Crystal	Space group	Method	Energy of formation [eV/atom]	experimental value
Ta₃Si₂N₆	R3̄m	r2SCAN+D4	-1.23	-
monoclinic Nb₁₂WO₃₃	-	HSE06	-2.70	-
AlSi₄C₄N	Cmc2₁	r2SCAN	-0.54	-
LiCuFeSnS₄	Pm	r2SCAN	-0.63	-
ScHfN₂	R3̄m	r2SCAN	-2.11	-
Zn₃In₈Sn₃N₁₄	P2₁	r2SCAN+rVV10	-0.14	-
TiNb2Te6	C2/m	vdW-DF-cx	-0.53	-
Zn₂Ru₅Te₁₂	Pmn2₁	r2SCAN+rVV10	-0.40	-
hexagonal perovskite rubidium magnesium hydride	-	r2SCAN	-0.34	-
Si₃O₆S	Cm	r2SCAN+rVV10	-2.69	-
ScGa₃H	Pm3̄m	r2SCAN	-0.13	-
CaPd₆CdC	F4̄3m	r2SCAN	-0.35	-
Pt₇Al₃O₆	P3̄m1	r2SCAN	-1.60	-
MgTi₁₀WO₂₄	Immm	HSE06	-3.04	-
PbCO3	R3m	rev-vdW-DF2	-1.47	PbCO3 (Pnma): formation enthalpy -166.7 kcal/mol (crystalline)
PbSeO₃ (lead selenite)	P2₁/m	r2SCAN+rVV10	-1.16	formation enthalpy -532.08 kJ/mol (single crystal, 298 K, solution calorimetry)
Cs₃AsS₃	P2₁3	r2SCAN+rVV10	-1.14	-
Be8BAsSe2S6	P3m1	r2SCAN	-0.99	-
Hf₄Si₃AsTe₄	P4̄2m	r2SCAN	-0.82	-
RaPt	P6₃/mmc	r2SCAN	-0.76	-
Si₁₆BC₁₄N	Pmm2	r2SCAN	-0.30	-
Ba₂Te₇O₁₆	C2	PBE0	-1.33	-
Ni₃MnO₆	R3	r2SCAN+U	-1.30	-
BaSeF	C2/m	r2SCANh	-2.85	-